{"compound": "the reaction SiClI* → SiI* + Cl* on Si-terminated NiSi2(111)", "method": "rev-vdW-DF2", "Cl–Si distance in the transition state, breaking bond [angstrom]": 2.40, "imaginary frequency of the transition state (magnitude, rigid slab) [cm^-1]": 101, "Q_ads^TS (Bader, net) [e]": -0.35, "zero-point energy contribution to the forward activation barrier [eV]": -0.01}
{"compound": "amorphous InGaZnO4 (cooled at 270 K/ps)", "system": "H atom (neighbours Zn at 1.75 Å (which has 3 O), Zn at 1.78 Å (3 O), Ga at 2.05 Å (3 O); nearest O at 2.48 and 2.53 Å; H at 2.20 Å) at an O vacancy holding two H (charge 0; as two H on metals; the missing O was bonded to 1 In, 1 Ga and 2 Zn; nearest metals Ga at 1.8 Å, Zn at 2.0 Å, In at 2.2 Å, Zn at 2.3 Å and In at 3.6 Å)", "method": "HSE06 on r2SCAN geometries", "remark": "such values missed their lab check, which had only other elements; a learned potential made the glass", "²H QCC (C_Q) [MHz]": -0.040, "electric-field-gradient (EFG) asymmetry η": 0.23}
{"compound": "titanium disilicide", "space_group": "Fddd", "system": "Rh diffusion by exchange with a vacancy, Ti-substitutional, in a pair with V_Ti, axes chosen so that c > b > a, rich limits at Δμi = 0 or zero vacancy formation energy, whichever is reached first, without other compounds", "method": "optB86b-vdW on r2SCAN geometries", "remark": "the same calculation in r2SCAN missed its lab check; an upper bound; diffusion in real samples may be far faster", "activation energy for diffusion including vacancy formation in the titanium-rich limit [eV]": 7.44, "activation energy for diffusion including vacancy formation in the silicon-rich limit [eV]": 5.79}
{"compound": "Y-doped antipolar o-Hf0.5Zr0.5O2 (Pbca), Y on 6.25% of cation sites, 1.56% compensating and 1.56% uncompensated V_O as fractions of O sites", "system": "fully relaxed Hf15Zr15Y2O62 supercell, one special quasi-random structure", "method": "LDA", "remark": "not checked against measurements", "energy referenced to the polar Pca21 structure [meV per formula unit]": -10.5}